Computed values

cubic InP (No. 216), N atom occupying a P lattice site neighboring an In vacancy, charge -2, spin 1/2, about Cs symmetry, nucleus: P with 4 In at 2.56 to 2.58 Å, 4.04 Å from the atom with the most spin
functional: PBEsol on HSE06 geometries
remark: the isotropic part lacks core polarization; in a test radical the isotropic part was over 25% off the all-electron value
isotropic ³¹P hyperfine coupling constant: 29.5 MHz
³¹P dipolar HFC A_dip (A∥ = A_iso + 2A_dip): 16.9 MHz